Computed values

r²SCAN+rVV10//rev-vdW-DF2 gives CH<sub>2</sub>/Ru(0001) with 1.9 EtCp nm⁻² preadsorbed (1.59 nm² cell) (remark: the same calculation in rev-vdW-DF2 missed its lab check on clean surfaces; the clean surface's cell may differ in width) a weakening of adsorption relative to the clean surface (positive if weaker) of 0.13 eV.